DFT results

crystal, symmetry, case, method, result
Sn3Pb4S2Te5, Cm, -, GGA-PBEsol, volume 30 Å³/atom
ordered Ga0.5Al0.5P0.25Sb0.75, P1, "P1 configuration, 50% heteroatomic pairs", HSE, lattice constant a 5.979 Å; lattice constant b 5.979 Å; lattice constant c 7.308 Å; density 4.595 g/cm³; mean distance to the nearest neighbour 2.495 Å
Al2Au6Ni3Ir, P3m1, -, GGA-PBEsol, density of states within about 0.4 eV of the Fermi level 0.672 states/eV per atom
GaAl4P2As3, R3m, -, PBEsol+D3, hole mass (harmonic mean over directions) 0.236 m_e
PbAuSb, F-43m, at the lattice parameters of AuSnSb, DFT-LDA, density of states within about 0.2 eV of the Fermi level 0.295 states/eV per atom; mean Fermi velocity 7.606 10⁵ m/s
Sc3SbIn2F14, Imm2, at 20 GPa, TASK, mean electron effective mass 2.65 m_e
ordered Hg0.2Zn0.8S0.4Te0.6, Cm, "(001) plane strained biaxially by -2.25%, remaining dimensions unchanged", Stillinger-Weber (force field), "energy relative to the unstrained cell 15.42 meV/atom; mean in-plane stress, positive in tension -4.595 GPa"
NiCo5Rh4, P-6m2, -, PET-OMat-S (machine-learned potential), formation energy 0.1 eV/atom
InPd4, Imma, -, HSE, density of states within about 0.2 eV of the Fermi level 0.424 states/eV per atom
Zn2Hg5Te7, R-3m, -, r²SCAN, formation energy -0.1 eV/atom
GaAuZn2Se4, Amm2, -, MS1, formation energy -0.4 eV/atom
SnO2, -, two-dimensional crystal, PET-OMAD-S (machine-learned potential), mean in-plane Young's modulus of the sheet 119.9 N/m
Sn2ZnBeAs4, I-42m, -, r²SCAN, lattice constant a 5.782 Å; lattice constant c 11.37 Å; density 5.344 g/cm³; mean distance to the nearest neighbour 2.390 Å
Ga4CaO7, C2/c, +0.5% [010] uniaxial strain, r²SCAN, theoretical smallest direct gap 3.230 eV
Ni6Cu5Al, Immm, +1% uniaxial strain along [010], PET-OMat-S (machine-learned potential), "energy relative to the unstrained cell 0.219 meV/atom; uniaxial stress, positive in tension 0.658 GPa"
Sn4Zn2Ba3, C2/m, "(001) plane strained biaxially by +2%, remaining dimensions unchanged", SevenNet-l3i5 (machine-learned potential), "energy relative to the unstrained cell 5.987 meV/atom; mean in-plane stress, positive in tension 1.379 GPa"